DFT results

r²SCAN run on hexagonal CaAl2O4 (monocalcium aluminate) in P63, #173 finished: energy above the convex hull = 20 meV per atom, cohesive energy per atom = 6.25 eV per atom, crystal density = 2.94 g/cm3 [measured: CaAl2O4 (orthorhombic): density = 2.98 g/cm³ (single crystal)]
HSE06 run on defect chalcopyrite zinc gallium telluride in I-4, #82, silicon substitutional on gallium, Wyckoff 2b, (x, y, z) = (0, 0, 0.5) finished: transition level ε(1+/0) measured from the VBM = 1.53 eV, transition level ε(1+/0) measured down from the CBM = 0.27 eV, transition level ε(0/1-) measured from the VBM = 1.64 eV, transition level ε(0/1-) measured down from the CBM = 0.16 eV
r²SCAN run on orthorhombic Ba-Mg-In-Al compound BaMgInAl2(001) surface in Imm2, #44, terminated by half a plane of Ba, with Al beneath finished: WF = 2.35 eV
r2SCAN+rVV10 run on monoclinic ordered AgAlTe0.5Se1.5(110) surface in C2, #5, Ag-terminated, with Se beneath, from the bulk band edges finished: CBM depth below vacuum = 3.92 eV
r2SCAN+rVV10 with HSE06 band edges run on hexagonal potassium sodium gallium antimonide K6Na3GaSb4 in P63/mmc, #194, sodium on the gallium site finished: unpaired-electron count n_unp at a net charge of +1 = 1, unpaired-electron count n_unp at a net charge of -1 = 1, unpaired-electron count n_unp at a net charge of -2 = 0.00
r²SCAN run on monoclinic Ta2O5 (tantalum pentoxide) in C2/m, #12, (100) surface plane, O-terminated, with TaO beneath, from the bulk band edges finished: ionisation energy = 7.18 eV
r²SCAN run on tetragonal Sr2Mn3Sb2O2(001) surface in I4/mmm, #139, Sr-terminated, with MnO2 beneath and, on the other side, Sb-terminated, with 2 Mn beneath finished: avg. surface energy γs = 1.15 J/m², average tensile surface stress (τ11 + τ22)/2 = 1.8 N/m
r2SCAN+U+rVV10 run on triclinic silver cobalt fluoride AgCo2F12 in P-1, #2 finished: exfoliation energy (E_exf) = 17.9 meV/Å², exfoliation energy per atom = 26 meV per atom, single-layer ionisation potential = 10.28 eV, monolayer electron affinity χ = 9.48 eV
HSE06 run on monoclinic Na3BP2 in P21/c, #14, gadolinium substitutional on sodium, 4e (0.24, 0.07, 0.98) (remark: 4f levels left out) finished: transition level ε(2+/1+) measured from the VBM = 1.23 eV, transition level ε(2+/1+) measured down from the CBM = 1.37 eV, transition level ε(1+/0) measured from the VBM = 1.66 eV, transition level ε(1+/0) measured down from the CBM = 0.95 eV, transition level ε(0/1-) measured from the VBM = 2.32 eV, transition level ε(0/1-) measured down from the CBM = 0.28 eV
r²SCAN run on Mn0.75Co0.25B in Pnma, #62, randomly mixed alloy finished: ΔEf = -0.39 eV per atom
r2SCAN+rVV10 with HSE06 band edges run on fibrous red P in P-1, interstitial P finished: transition level ε(1+/0) measured from the VBM = 1.10 eV, transition level ε(1+/0) measured down from the CBM = 1.24 eV, transition level ε(0/1-) measured from the VBM = 1.12 eV, transition level ε(0/1-) measured down from the CBM = 1.22 eV
r2SCAN+rVV10 run on NpSnBr6 in C2/m finished: average volume per atom = 34.8 Å³ per atom
r2SCAN with HSE06 band edges run on tetragonal Er2Ge2O7 (erbium pyrogermanate) in P41212, #92, missing erbium atom finished: ZPL position for electron capture by a center of charge -2 = 2.88 eV, relaxation energy for electron capture in charge state -2 = 1.38 eV, mean energy of the phonons coupled to electron capture by a center of charge -2 = 57 meV, S (Huang–Rhys, lower bound) for e⁻ capture at q = -2 = 24.2, configuration-coordinate crossing-point barrier for electron capture by the -2 charge state = 0.40 eV, vertical emission energy for radiative electron capture by the -2 state = 1.50 eV
r2SCAN with HSE06 band edges run on rhombohedral Ba2BiSbO6, fluorine substitutional on oxygen finished: FWHM at 300 K of the luminescence from hole capture by a centre of charge -1 = 0.64 eV
r2SCAN+rVV10 run on Ba3P4 in Fdd2, (100) surface, ending in P over P and Ba finished: outward relaxation of surface P atoms relative to the slab center = -2.27 Å
r²SCAN run on monoclinic ordered CuAlTe0.5S1.5(11-1) surface in C2, #5, Al-terminated, with 2 S beneath, from the bulk band edges finished: ionisation energy = 5.21 eV